Calculated properties

compound; symmetry; case; method; remark; result; measured
Sb3GaSe4Te2; -; sheet; HSE06@PBE; doubtful: the k-points may have missed a band edge, or a crossing of bands; calculated energy band gap 0.87 eV; -
YBi2O4Cl; P4/mmm; +2.25% uniaxial strain along [001], other dimensions held; DFT-PBEsol; -; average electron effective mass 0.24 m_e; -
MoS8TiW2; P3m1; -; optB88-vdW; -; N(E) within ~0.4 eV of EF 0.138 states/eV per atom; -
tetragonal NaNbO3; P4/mbm; +2% biaxial strain in the (110) plane; DFT-PBEsol; -; calculated energy band gap 1.39 eV; unstrained NaNbO3 (Pbcm): band gap = 3.4 eV (approximate typical value)